First-principles data

compound	symmetry	method	mean distance from Au to its 6 nearest neighbours [Å]
Pd2Ni4AgAuSn4	Immm	r2SCAN	2.682